DFT results

formula, space group, system, method, remark, ΔE_sub [eV]
SnAuScS2Se, Cmcm, "substitutional As on the Se site (As_Se), 1 out of 6", DFT-HSE06, -, 1.7
kesterite Cu2ZnGeS4, I-4, "Ag substituting for Cu (site 1 of 2), 1 in 8", DFT-HSE06, doubtful: it includes the strain energy of another functional's geometry, 0.6
YInSe3, R3m, "S substituting for Se (next to 1 In), 1 in 21", r2SCAN+rVV10+SOC, doubtful: it includes the strain energy of another functional's geometry, -0.4
stannite SnCdCu2Te4, -, "substitutional Al on the Cd site (Al_Cd), 1 out of 4", DFT (LDA), doubtful: it includes the strain energy of another functional's geometry, -0.1
PdHgRh2O6, Cmmm, "N substituting for O (2-fold site), 1 in 18", DFT-HSE06, -, 2.6
ScNiZn4, Pmma, "La substituting for Sc, 1 in 4", SevenNet-l3i5 (machine-learned potential), -, 0.0
In3Ho, Pm-3m, "substitutional Ca on the Ho site (Ca_Ho), 1 out of 8", DFT-PBEsol, -, 0.4
RhCa2, Fm-3m, "substitutional Pb on the Rh site (Pb_Rh), 1 out of 16", r2SCAN+SOC, -, -1.6
Ag4YMg8, C2/m, "substitutional Zn on the Mg site (Zn_Mg) (12-fold site), 1 out of 16", DFT-r2SCAN, -, -0.1
Hg3BeTe4, Amm2, "substitutional Br on the Te site (Br_Te) (next to 1 Be and 3 Hg), 1 out of 16", DFT-HSE06, -, 0.2
orthorhombic perovskite GaLaO3, -, "substitutional Al on the Ga site (Al_Ga), 1 out of 8", vdW-DF-cx, doubtful: it includes the strain energy of another functional's geometry, -3.2
cotunnite-type CaF2, -, "substitutional Sc on the Ca site (Sc_Ca), 1 out of 8", r2SCAN+D3(BJ)-ATM, -, 2.3